## La4SnBiSe2 (space group P2/m)
r²SCAN+rVV10 results
mean Bader charge on lanthanum atoms: 1.55 e
mean Bader charge on tin atoms: -1.77 e
mean Bader charge on bismuth atoms: -1.58 e
mean Bader charge on selenium atoms: -1.44 e

## Sc4Mg3Zr (space group P4/mmm)
r²SCAN results
mean Bader charge on scandium atoms: 0.86 e
mean Bader charge on magnesium atoms: -0.69 e
mean Bader charge on zirconium atoms: -1.38 e

## ZnAu6Hf (space group C2/m)
r²SCAN results
mean Bader charge on hafnium atoms: 1.95 e
mean Bader charge on gold atoms: -0.43 e
mean Bader charge on zinc atoms: 0.66 e

## La4GeP2S (space group P2/m)
r²SCAN+rVV10 results
mean Bader charge on lanthanum atoms: 1.65 e
mean Bader charge on germanium atoms: -1.70 e
mean Bader charge on phosphorus atoms: -1.74 e
mean Bader charge on sulfur atoms: -1.43 e

## B20 RuGe
r²SCAN results
mean Bader charge on ruthenium atoms: -0.31 e
mean Bader charge on germanium atoms: 0.31 e

## C16H12Cl4N2O2 (space group C2/c)
r²SCAN+rVV10 results
mean Bader charge on carbon atoms: 0.26 e
mean Bader charge on hydrogen atoms: 0.16 e
mean Bader charge on oxygen atoms: -1.22 e
mean Bader charge on nitrogen atoms: -1.32 e
mean Bader charge on chlorine atoms: -0.26 e

## AcBa2KF8 (space group I-4m2)
r²SCAN results
mean Bader charge on potassium atoms: 0.90 e
mean Bader charge on barium atoms: 1.72 e
mean Bader charge on actinium atoms: 2.47 e
mean Bader charge on fluorine atoms: -0.85 e

## PdCa2SrN (space group P4/mmm)
r²SCAN results
mean Bader charge on strontium atoms: 1.31 e
mean Bader charge on calcium atoms: 1.34 e
mean Bader charge on palladium atoms: -1.94 e
mean Bader charge on nitrogen atoms: -2.05 e

## RbCdCO3F (space group P-6m2)
r²SCAN results
mean Bader charge on rubidium atoms: 0.89 e
mean Bader charge on cadmium atoms: 1.44 e
mean Bader charge on carbon atoms: 2.35 e
mean Bader charge on oxygen atoms: -1.29 e
mean Bader charge on fluorine atoms: -0.80 e

## C12H24Ba2Cl2N4NiO18 (space group P-1)
r²SCAN+U+rVV10 results
mean Bader charge on chlorine atoms: -0.76 e

## Ga4Mn3AcO12 (space group Im-3)
r²SCAN+U results
mean Bader charge on manganese atoms: 1.82 e
mean Bader charge on gallium atoms: 2.00 e
mean Bader charge on actinium atoms: 2.27 e
mean Bader charge on oxygen atoms: -1.31 e

## Pu3HgCs2O12 (space group P-1)
r²SCAN+U results
mean Bader charge on cesium atoms: 0.92 e
mean Bader charge on mercury atoms: 1.11 e
mean Bader charge on plutonium atoms: 2.77 e
mean Bader charge on oxygen atoms: -0.94 e

## Ga2NiSc8 (space group C2/m)
r²SCAN results
mean Bader charge on scandium atoms: 1.05 e
mean Bader charge on nickel atoms: -3.12 e
mean Bader charge on gallium atoms: -2.64 e

## PdCo3 (space group I4/mmm)
r²SCAN results
mean Bader charge on cobalt atoms: 0.20 e
mean Bader charge on palladium atoms: -0.61 e

## Pd2UGe2 (space group I4/mmm)
r²SCAN results
mean Bader charge on uranium atoms: 1.61 e
mean Bader charge on palladium atoms: -0.54 e
mean Bader charge on germanium atoms: -0.26 e

## FeK3O2 (space group P4_12_12)
r²SCAN results
mean Bader charge on potassium atoms: 0.78 e
mean Bader charge on iron atoms: 0.39 e
mean Bader charge on oxygen atoms: -1.37 e